Calculated properties

Within rev-vdW-DF2//r2SCAN+rVV10, the reaction C2H4(g) → C2H4* (addition to dangling bonds; one C atom bonds to the bare site) at a bare Si atom on otherwise H-covered 3C-SiC(001)-2×1 (a neighbouring Si bears H, 1.52 nm² cell) (remark: not checked against measurements) is found to have an E_ads of the unreacted molecule (negative = bound) of -0.19 eV and an energy of reaction, from isolated reactants to product of -0.64 eV. The reaction Ge-H* + Ti(NMe2)4 → Ge-Ti(NMe2)3* + HNMe2 (ligand exchange on a hydrogen-ended surface) on Ge(100)-2×1 with both atoms of every dimer capped by a single H (1.28 nm² cell) was studied in ωB97M-V//r2SCAN+rVV10 (remark: not checked against measurements), where its E_ads of the unreacted molecule (negative = bound) equals -0.76 eV, its energy change on going from the separated reactants to the separated products equals -0.54 eV, its reaction energy to the adsorbed product state, referenced to the separated reactants, before desorption equals -0.72 eV and its desorption energy of the gaseous product equals 0.18 eV. The reaction O-H* + InMe3 → O-InMe2* + CH4 (first ligand exchange) on Si0.5Ge0.5(100):OH,H with OH bonded to each dimer Si and H to each dimer Ge, on alternate sides of the row (1.22 nm² cell) was studied in ωB97M-V//r2SCAN+rVV10 with a CCSD(T) cluster correction (remark: not checked against measurements; one random arrangement of the alloy), where its E_ads of the unreacted molecule (negative = bound) equals -1.07 eV, its energy change on going from the separated reactants to the separated products equals -1.54 eV, its reaction energy to the adsorbed product state, referenced to the separated reactants, before desorption equals -1.63 eV and its desorption energy of the gaseous product equals 0.09 eV. The reaction SiCl4(g) → SiCl3* + Cl* (dissociative adsorption; SiCl3 goes to the Si rest atom and Cl to the Si adatom) at an adatom and the nearest rest atom (bare Si and bare Si) on clean Si(111)-2×2 with adatoms (1.54 nm² cell) was studied in r2SCAN+rVV10 (remark: not checked against measurements), where its binding energy of the reactant to the surface (negative if bound) equals -0.51 eV and its reaction energy ΔEr with respect to the isolated reactants equals -2.37 eV. Within RPBE//r2SCAN+rVV10, the reaction O-GaEt2* + OH → O-GaEt(OH)* + Et (ligand's substitution by a radical; following O-H* + GaEt3 → O-GaEt2* + C2H6; the grafted Ga is bonded to one O and one OH of the surface) on α-cristobalite SiO2(101) surface with a single-silanol density of 4.9 nm⁻² (1.63 nm² cell) (remark: not checked against measurements; an electron probably moves on adsorption; the surface has already gained unpaired spins) is found to have an E_ads of the unreacted molecule (negative = bound) of -2.12 eV. Within HSE06-D3(BJ)//r2SCAN+rVV10, the etch step (*N)2(*NH)Si(OCH3) + H2O(g) → (*N)2(*NH)Si(OH) + CH3OH(g) (H2O replacing OCH3) on β-Si3N4(0001) with 6.0 NH2 and 6.0 NH per nm² (1.50 nm² cell) (remark: not checked against measurements) is found to have an adsorption energy ΔE_ads of the unreacted species (more negative = more strongly bound) of -0.48 eV, a ΣE(isolated products) − ΣE(isolated reactants) of -0.21 eV, an E(adsorbed products) − E(separated reactants) of -0.80 eV and a desorption energy of the gas-phase product of 0.58 eV.